Simulation summary

Q: What does r2SCAN give for CdNa₂Ge₂S₆ (space group Cc, #9)?
A: The hole Frohlich coupling is 2.73, the hole polaron binding is 85 meV, the hole polaron mass is 2.4 m_e and the mean longitudinal polar phonon is 30 meV.

Q: What does r2SCAN give for Al₅As₂PSe₃ (space group Pmm2, #25)?
A: The hole Frohlich coupling is 0.991, the hole polaron binding is 44 meV, the hole polaron mass is 1.5 m_e and the mean longitudinal polar phonon is 41 meV.

Q: What does r²SCAN+rVV10 and r²SCAN give for ZrP2S6 (space group Fdd2)?
A: The hole Frohlich coupling is 2.03, the hole polaron binding is 79 meV, the hole polaron mass is 2.6 m_e and the mean longitudinal polar phonon is 38 meV.

Task: estimate the r2SCAN result for CuAgBa₄O₆ (space group Cmcm, #63).
Answer: hole Frohlich coupling 2.69, hole polaron binding 109 meV, hole polaron mass 2.3 m_e and mean longitudinal polar phonon 39 meV

Task: estimate the r²SCAN+rVV10 and r²SCAN result for Sc₂Te₃ (space group R-3, #148).
Answer: hole Frohlich coupling 0.424, hole polaron binding 13 meV, hole polaron mass 0.28 m_e and mean longitudinal polar phonon 30 meV

Q: What does r2SCAN give for thoreaulite (Ta₂SnO₆)?
A: The hole Frohlich coupling is 2.93, the hole polaron binding is 213 meV and the mean longitudinal polar phonon is 69 meV.

Q: What does r2SCAN give for CaLiSb (space group Pnma, #62)?
A: The hole Frohlich coupling is 0.651, the hole polaron binding is 17 meV, the hole polaron mass is 0.31 m_e and the mean longitudinal polar phonon is 26 meV.

Q: What does r²SCAN+rVV10 and r²SCAN give for C₂H₆SeSCl₂ (space group P2₁, #4)?
A: The hole Frohlich coupling is 9.10 and the mean longitudinal polar phonon is 22 meV.

Q: What does r2SCAN give for TaBiO₄ (space group Pnc2, #30)?
A: The hole Frohlich coupling is 3.06, the hole polaron binding is 197 meV, the hole polaron mass is 2.9 m_e and the mean longitudinal polar phonon is 62 meV.

Q: What does r2SCAN give for WCa₂BaN₄ (space group Pmn2₁, #31)?
A: The hole Frohlich coupling is 3.29, the hole polaron binding is 183 meV and the mean longitudinal polar phonon is 53 meV.

Task: estimate the r2SCAN result for xenotime ErPO₄.
Answer: hole Frohlich coupling 5.47, hole polaron binding 406 meV and mean longitudinal polar phonon 67 meV

Q: What does r2SCAN give for LaAlP₂O₈ (space group P-3, #147)?
A: The hole Frohlich coupling is 7.23 and the mean longitudinal polar phonon is 50 meV.

Task: estimate the r²SCAN+rVV10 and r²SCAN result for Al₂InSb₃ (space group Cc, #9).
Answer: hole Frohlich coupling 0.152, hole polaron binding 4.4 meV, hole polaron mass 0.37 m_e and mean longitudinal polar phonon 29 meV

Q: What does r2SCAN give for VInMg₂O₆ (space group R3, #146)?
A: The hole Frohlich coupling is 2.99, the hole polaron binding is 232 meV and the mean longitudinal polar phonon is 75 meV.

Task: estimate the r²SCAN+rVV10 and r²SCAN result for Te₂Se (space group R3m, #160).
Answer: hole Frohlich coupling 0.572, hole polaron binding 11 meV, hole polaron mass 0.39 m_e and mean longitudinal polar phonon 18 meV

Q: What does r²SCAN+rVV10 and r²SCAN give for SnY₂S₄ (space group C2/m, #12)?
A: The hole Frohlich coupling is 2.10, the hole polaron binding is 61 meV, the hole polaron mass is 0.96 m_e and the mean longitudinal polar phonon is 29 meV.